Computed values

According to r2SCAN, ZrPd6Ga (P4/mmm) has a unit cell dimension a of 3.967 angstrom and a cell length c of 7.801 angstrom.
At the r2SCAN level, Ga₅BAs₆ (P1) shows a unit cell dimension a of 3.904 angstrom, a cell length b of 6.783 angstrom and a cell length c of 10.33 angstrom.
According to r2SCAN, Ge(Ga) (site 2 of 2) in In₂GaN₃ (R3) (1 in 8) has a unit cell dimension a of 5.930 angstrom, a cell length c of 16.72 angstrom, a mean distance between the dopant and its 4 nearest neighbours of 1.916 angstrom and a volume change per atom of 0.343 %.
According to r2SCAN, Ge(Ga) in K₂LiGaF₆ (Fm3̄m) (1 in 4) has a unit cell dimension a of 7.966 angstrom, a mean distance between the dopant and its 6 nearest neighbours of 1.986 angstrom and a volume change per atom of 1.567 %.
At the r2SCAN level, Sb(Te) (next to 1 Cd and 3 Zn) in CdZn₇S₆Te₂ (Cm) (1 in 4) shows a unit cell dimension a of 13.93 angstrom, a cell length b of 7.779 angstrom, a cell length c of 6.584 angstrom, a mean distance between the dopant and its 4 nearest neighbours of 2.568 angstrom and a volume change per atom of -0.312 %.
According to r2SCAN+D3(BJ), Br substituting for Se (site 2 of 6) in HfZr3Se6Te2 (P3m1) (1 in 18) has a unit cell dimension a of 3.821 angstrom, a cell length c of 25.44 angstrom, a mean distance between the dopant and its 3 nearest neighbours of 2.825 angstrom and a volume change per atom of 0.094 %.
According to r2SCAN+D3(BJ), MoVS2Se2 (Pm) has a unit cell dimension a of 5.607 angstrom, a cell length b of 3.239 angstrom and a cell length c of 12.60 angstrom.
According to r2SCAN, Hf₂PdSi₂ (C2/m) has a unit cell dimension a of 10.19 angstrom, a cell length b of 3.912 angstrom and a cell length c of 9.431 angstrom.
At the r2SCAN level, Cr(Cu) in chalcopyrite copper gallium ditelluride (1 in 10) shows a unit cell dimension a of 6.057 angstrom, a cell length c of 12.05 angstrom, a mean distance between the dopant and its 4 nearest neighbours of 2.708 angstrom and a volume change per atom of 1.154 %.
According to r2SCAN, TaNbIn (I4mm) has a unit cell dimension a of 3.495 angstrom, a cell length c of 9.450 angstrom, a ρ_calc of 11.18 g/cc, a mean nearest-neighbour distance of 2.868 angstrom and a smallest interatomic separation of 2.802 angstrom.
At the r2SCAN level, In(Ge) (site 10 of 12) in SnGe₃ (Cm) (1 in 36) shows a unit cell dimension a of 7.260 angstrom, a cell length b of 4.193 angstrom, a cell length c of 27.53 angstrom, a mean distance between the dopant and its 4 nearest neighbours of 2.631 angstrom and a volume change per atom of 0.818 %.
At the r2SCAN level, Pb₂Sn₄S₄TeSe (Cm) shows a unit cell dimension a of 6.331 angstrom, a cell length b of 18.19 angstrom, a cell length c of 12.42 angstrom, a ρ_calc of 5.684 g/cc, a mean nearest-neighbour distance of 2.732 angstrom and a conventional-cell β of 90.09 deg.
At the PBEsol level, In(Fe) in L12 Fe₃Pt (Pm3̄m) (1 in 24) shows a unit cell dimension a of 3.694 angstrom, a mean distance between the dopant and its 12 nearest neighbours of 2.701 angstrom and a volume change per atom of 1.715 %.
According to r2SCAN+D3(BJ), SiSe₂ (silicon(IV) selenide) (P2₁/c) has a unit cell dimension a of 6.319 angstrom, a cell length b of 16.97 angstrom, a cell length c of 6.177 angstrom and a conventional-cell β of 100.9 deg.
According to r2SCAN, La₂Sc₄Ge₃O₂ (I4/mmm) has a unit cell dimension a of 4.325 angstrom, a cell length c of 23.78 angstrom, a ρ_calc of 5.282 g/cc, a mean nearest-neighbour distance of 2.456 angstrom and a smallest interatomic separation of 2.172 angstrom.
According to r2SCAN, Sc(In) in InAl₃N₄ (Cmmm) (1 in 4) has a unit cell dimension a of 5.968 angstrom, a cell length b of 8.421 angstrom, a cell length c of 2.968 angstrom, a mean distance between the dopant and its 6 nearest neighbours of 2.171 angstrom and a volume change per atom of -0.888 %.
According to r2SCAN, Li(Al) in V₃Al (Pm3̄n) (1 in 8) has a unit cell dimension a of 4.784 angstrom, a mean distance between the dopant and its 12 nearest neighbours of 2.684 angstrom and a volume change per atom of -0.134 %.
At the r2SCAN level, Zn(In) (site 6 of 7) in Ti₅In₁₁ (P4mm) (1 in 22) shows a unit cell dimension a of 4.231 angstrom, a cell length c of 18.08 angstrom, a mean distance between the dopant and its 12 nearest neighbours of 2.990 angstrom and a volume change per atom of -1.156 %.
At the r2SCAN level, Sn(V) in CaV₂O₆ (calcium metavanadate) (C2/m) (1 in 6) (remark: doubtful) shows a unit cell dimension a of 10.15 angstrom and a volume change per atom of 2.858 %.
At the PBEsol level, PdAuSb₄ (P4/mmm) shows a unit cell dimension a of 4.670 angstrom, a cell length c of 6.750 angstrom, a ρ_calc of 8.915 g/cc, a mean nearest-neighbour distance of 2.859 angstrom and an average bond length from Au to its 8 closest atoms of 2.915 angstrom.
At the r2SCAN level, MgSc₃Au₂ (Pmc2₁) shows a unit cell dimension a of 4.637 angstrom, a cell length b of 8.412 angstrom and a cell length c of 6.408 angstrom.
According to r2SCAN, CaIn₃ (P6₃/mmc) has a unit cell dimension a of 6.766 angstrom and a cell length c of 5.230 angstrom.
According to r2SCAN, Pt substituting for Co in MgZrIrCo (F-43m) (1 in 8) has a unit cell dimension a of 6.336 angstrom, a mean distance between the dopant and its 8 nearest neighbours of 2.779 angstrom and a volume change per atom of 2.775 %.
At the r2SCAN level, Hf₄Zr₃Ti₃Rh₂ (R3̄m) shows a unit cell dimension a of 5.732 angstrom, a cell length c of 24.72 angstrom, a ρ_calc of 9.470 g/cc, a mean nearest-neighbour distance of 2.730 angstrom and an average bond length from Rh to its 6 closest atoms of 2.643 angstrom.